Simulation summary

With HSE06 hybrid DFT, we obtain for Sr6Se5 (space group C2/m) an electronic permittivity of 6.46, a refractive index of 2.54, a birefringence of 0.022, a reflectance below the gap of 0.190 and an electronic polarisability of 55.8 Å³ per formula unit.

With HSE06 hybrid DFT, we obtain for MgAl2Se2S2 (space group R-3m) an electronic permittivity of 4.84, a refractive index of 2.20, a birefringence of 0.103, a reflectance below the gap of 0.141 and an electronic polarisability of 21.0 Å³ per formula unit.

Calculations on C$_4$H$_4$CuN$_4$O$_6$ (space group Pmna, orthorhombic) with r²SCAN+rVV10 and HSE06 yield an electronic permittivity of 2.76, an ionic permittivity of 1.47, a refractive index of 1.66, a birefringence of 0.078, a reflectance below the gap of 0.062 and an electronic polarisability of 17.2 Å³ per formula unit.

In the lab, RbSc(SO4)2 (phase not stated) shows a refractive index of 1.549 (single crystal, at 589 nm, least principal value). With r2SCAN meta-GGA, we obtain for RbSc(SO$_4$)$_2$ (space group P-3m1, trigonal) (remark: has imaginary modes) an electronic permittivity of 2.49, a refractive index of 1.58, a birefringence of 0.044, a reflectance below the gap of 0.050, an electronic polarisability of 15.2 Å³ per formula unit and a highest polar longitudinal frequency of 1297 cm-1.

Measurements on Ca2ThSi8O20 (I422) find a refractive index of 1.568 (ekanite, single crystal, at 589 nm, along c, natural crystalline, non-metamict). Calculations on ekanite (Ca$_2$ThSi$_8$O$_{20}$) with r2SCAN meta-GGA yield an electronic permittivity of 2.63, an ionic permittivity of 4.15, a refractive index of 1.62, a birefringence of 0.013, a reflectance below the gap of 0.056 and an electronic polarisability of 35.3 Å³ per formula unit.

Calculations on Ca(SCN)$_2$·2H$_2$O (space group Pnma, orthorhombic) with r²SCAN and r²SCAN+rVV10 yield an electronic permittivity of 2.89, an ionic permittivity of 3.30, a refractive index of 1.70, a birefringence of 0.267, a reflectance below the gap of 0.067 and an electronic polarisability of 16.2 Å³ per formula unit.

Calculations on BiNi2ScO6 (space group R3) with r²SCAN+U and HSE06 yield an electronic permittivity of 4.96, an ionic permittivity of 8.40, a refractive index of 2.23, a birefringence of 0.053, a reflectance below the gap of 0.145 and an electronic polarisability of 15.4 Å³ per formula unit.

Calculations on NaCdAsO$_4$ (space group Pnma, orthorhombic) with r2SCAN meta-GGA yield an electronic permittivity of 3.06, an ionic permittivity of 3.96, a refractive index of 1.75, a birefringence of 0.026, a reflectance below the gap of 0.074 and an electronic polarisability of 9.32 Å³ per formula unit.

Calculations on Sr5P4 (space group Cmce) with HSE06 hybrid DFT yield an electronic permittivity of 7.07, a refractive index of 2.66, a birefringence of 0.027, a reflectance below the gap of 0.205 and an electronic polarisability of 39.6 Å³ per formula unit.

Calculations on BaSr$_2$ZrO$_5$ (space group Immm, orthorhombic) with r2SCAN meta-GGA (remark: has imaginary modes) yield an electronic permittivity of 3.87, a refractive index of 1.97, a birefringence of 0.026, a reflectance below the gap of 0.106, an electronic polarisability of 17.4 Å³ per formula unit and a highest polar longitudinal frequency of 722 cm-1.

Calculations on ZnWF6 (space group R-3) with HSE06 hybrid DFT yield an electronic permittivity of 2.38, a refractive index of 1.54, a birefringence of 0.018, a reflectance below the gap of 0.045 and an electronic polarisability of 7.93 Å³ per formula unit.

With HSE06 hybrid DFT, we obtain for LaMo$_2$O$_7$F (space group P2/c, monoclinic) an electronic permittivity of 3.33, a refractive index of 1.82, a birefringence of 0.214, a reflectance below the gap of 0.085 and an electronic polarisability of 18.9 Å³ per formula unit.

With r²SCAN+U+rVV10 and HSE06, we obtain for TiOBr (space group Pmmn) an electronic permittivity of 4.10, an ionic permittivity of 7.12, a refractive index of 2.02, a birefringence of 0.162, a reflectance below the gap of 0.115 and an electronic polarisability of 6.86 Å³ per formula unit.

Calculations on MgSnP2 (space group I-42d) with HSE06 hybrid DFT yield an electronic permittivity of 7.81, a refractive index of 2.79, a birefringence of 0.092, a reflectance below the gap of 0.224 and an electronic polarisability of 16.6 Å³ per formula unit.

Calculations on LaAlH$_6$ (space group R-3m, rhombohedral) with r2SCAN meta-GGA (remark: has imaginary modes) yield an electronic permittivity of 5.54, a refractive index of 2.35, a birefringence of 0.033, a reflectance below the gap of 0.163, an electronic polarisability of 11.1 Å³ per formula unit and a highest polar longitudinal frequency of 1576 cm-1.

With HSE06 hybrid DFT, we obtain for BaCaTi$_2$N$_4$ (space group P4mm, tetragonal) an electronic permittivity of 6.80, a refractive index of 2.61, a birefringence of 0.101, a reflectance below the gap of 0.198 and an electronic polarisability of 18.6 Å³ per formula unit.